rev-vdW-DF2 gives the reaction Ta(Cp)* → Ta(cyclo[CCHCHCHCH])* + H* on Al-terminated Al3Ta(110) (remark: this method puts whole depositions too far uphill) a reaction energy (each species adsorbed separately) of 0.81 eV.

optB88-vdW//rev-vdW-DF2 predicts that the ligand detachment step on Mo(321) (Mo(CH3C(CH2)(CH3)N)((CH3)3CN)* → CH3C(CH2)(CH3)N* + Mo((CH3)3CN)*) (remark: this method puts whole depositions too far uphill) has a reaction energy (each species adsorbed separately) of 0.30 eV.

optB88-vdW//rev-vdW-DF2 gives Ni(CH2CHCH2)(CH2CHCH)* → Ni(CH2CHCH2)* + CH2CHCH* on Ni-terminated δ-Ni2Si(100) (lattice parameters b < a < c) (remark: this method puts whole depositions too far uphill) a reaction energy (each species adsorbed separately) of 0.00 eV.

r²SCAN+rVV10//rev-vdW-DF2 predicts that SiClCH3* → SiCH3* + Cl* on Ni/Si-terminated NiSi(111) (remark: not checked against measurements) has a reaction energy (each species adsorbed separately) of -1.07 eV.

rev-vdW-DF2 predicts that the splitting of surface-bound Ta(NH)Cl into surface-bound TaCl and NH on the nitrogen-terminated (10-11) face of the epsilon phase of TaN (remark: this method puts whole depositions too far uphill) has a reaction energy (each species adsorbed separately) of 0.28 eV.

optB88-vdW//r²SCAN+rVV10 gives the reaction [C2H5O]* + MoO2Cl2 → Cl* + [C2H5O]MoO2Cl at a full inhibitor layer of ethanol (bound by EtOH + OH* → C2H5O* + H2O; 5.4 per nm²) on amorphous Al2O3 with 7.2 OH/nm² (A = 1.11 nm² per cell) (remark: not checked against measurements; one patch of a glass that a learned potential made; the separated products may be too high; the slab has a lower form) a reaction energy (from the separated reactants to the separated products) of 0.00 eV.

RPBE//rev-vdW-DF2 gives CCHCO* → CHC* + CO* on Ir(211) (remark: not checked against measurements) a reaction energy (each species adsorbed separately) of -1.44 eV.

RPBE//rev-vdW-DF2 predicts that the reaction cyclo[C(CHCH)CHCHCHCH]* → cyclo[C(CHC)CHCHCHCH]* + H* on Ni(111) (remark: not checked against measurements) has a reaction energy (each species adsorbed separately) of 0.02 eV.

rev-vdW-DF2 gives RuO3* → RuO2* + O* on Ru(10-15) (remark: this method puts whole depositions too far uphill) a reaction energy (each species adsorbed separately) of -1.00 eV.

optB88-vdW//rev-vdW-DF2 gives SiHF3* → SiHF2* + F* on Co/Si-terminated CoSi(100) (remark: not checked against measurements) a reaction energy (each species adsorbed separately) of 0.37 eV.

rev-vdW-DF2//r²SCAN+rVV10 predicts that the reaction O-H* + Ge2H6 → O-GeH3* + GeH4 on amorphous SiO2 with 4.1 OH/nm² (A = 1.45 nm² per cell) (remark: not checked against measurements; one patch of a glass that a learned potential made; the slab has a lower form) has a reaction energy (from the separated reactants to the adsorbed products) of -0.38 eV, a reaction energy (from the separated reactants to the separated products) of -0.07 eV and a desorption energy of the gaseous product of 0.31 eV.

r²SCAN+rVV10//rev-vdW-DF2 gives SiClOCH3(ads) → SiOCH3(ads) + Cl(ads) on Si-terminated NbSi2(10-12) (remark: not checked against measurements) a reaction energy (each species adsorbed separately) of -0.65 eV.

optB88-vdW//r²SCAN+rVV10 predicts that the reaction RuO4 → RuO3* + O* at a full inhibitor layer of butanethiol (bound by BuSH → C4H9S* + ½ H2; 5.6 per nm²) on bare TiN(100) (1.78 nm² cell) (remark: not checked against measurements; a surface atom is drawn up, over an unknown barrier; other bonds change too; the inhibitors move aside, over an unknown barrier; the reference layer relaxed to a lower form) has a reaction energy (from the separated reactants to the adsorbed products) of -3.99 eV.

RPBE//r²SCAN+rVV10 predicts that the reaction N (adatom) + Si (top layer) → N (top layer) + Si (adatom) (an adatom's exchange into the top layer) on clean strained-Si (001) surface (2×1, +3.0% in-plane strain) (A = 2.51 nm² per surface cell) (remark: not checked against measurements; a bare dimer is flat rather than buckled in some state; on this stretched face a flat dimer may be lower) has a reaction energy of 0.67 eV.

rev-vdW-DF2 gives the reaction Ru(EtCp)2* → Ru(EtCp)* + (EtCp)* on Al-terminated RuAl(100) (remark: this method puts whole depositions too far uphill) a reaction energy (each species adsorbed separately) of -1.85 eV.

r²SCAN+rVV10//rev-vdW-DF2 predicts that CH3NC(CH3)NCHO* → CH3NC(CH3)NCO* + H* on Cu(111) (remark: not checked against measurements) has a reaction energy (each species adsorbed separately) of 0.66 eV.